According to hybrid DFT (HSE06), the (Be_C–Be_C) defect complex in C (space group Fd-3m, no. 227) (charge +1, spin 1/2, about Cs symmetry, nucleus: C with 3 C at 1.50 to 1.57 Å and 1 Be at 1.60 Å, 4.06 Å from the atom with the most spin) has a ¹³C hyperfine A-tensor eigenvalue closest to zero of 14.7 MHz, a principal ¹³C hyperfine coupling constant of intermediate magnitude of 15.6 MHz, a largest-magnitude principal component of the carbon-13 HFC tensor of 44.9 MHz and a core-polarization correction to the ¹³C Fermi-contact hyperfine coupling of -10.9 MHz.
According to hybrid DFT (HSE06), the complex formed by vanadium substituting for silicon and fluorine substituting for carbon in 4H-SiC (4H polytype, charge -1, spin 3/2, on the hexagonal site of Si and the quasi-cubic site of C, about Cs symmetry, nucleus: C with 4 Si at 1.88 to 1.93 Å, 3.45 Å from the atom with the most spin, mean of 2 alike) has a ¹³C hyperfine A-tensor eigenvalue closest to zero of 10.4 MHz, a principal ¹³C hyperfine coupling constant of intermediate magnitude of 10.7 MHz, a largest-magnitude principal component of the carbon-13 HFC tensor of 15.0 MHz and a core-polarization correction to the ¹³C Fermi-contact hyperfine coupling of -0.95 MHz.